Simulation summary

formula, space group, method, result
rhombohedral Sr₁₃Y₆F₄₃, R3, r²SCAN, Nv at 300 K 3.8e+20 per cm³
La6FeBi2, Fm-3m, r2SCAN+rVV10, average Bader charge of La 0.81 e; average Bader charge of Fe -1.39 e; average Bader charge of Bi -1.73 e
monoclinic Pa₄PSe₂S, P2/m, r²SCAN, calculated band gap 0.00 eV
monoclinic AgCuF₄, C2/c, r2SCAN+U, silver electric field gradient (Vzz) -23.2 ×10²¹ V/m²; asymmetry parameter η of the Ag EFG tensor 0.26; copper electric field gradient (Vzz) -21.6 ×10²¹ V/m²; asymmetry parameter η of the Cu EFG tensor 0.08; magnitude of CQ(Cu) 115 MHz; highest nuclear quadrupole resonance frequency of copper 57.4 MHz
tetragonal La₂Au₂Ga, P4/mbm, r²SCAN, "ε″ (interband, 3 eV) 11; ε″ (interband, 5 eV) 4.9"
tetragonal LiGa₄I₅, I4, r2SCAN+rVV10, formation enthalpy -0.48 eV/atom
Ti2Nb2Rh, I4/mmm, r²SCAN, "ε″ (interband, 3 eV) 17; ε″ (interband, 5 eV) 11"
monoclinic CaGaGe, C2/m, r²SCAN, density of states at the Fermi energy 0.23 per eV per atom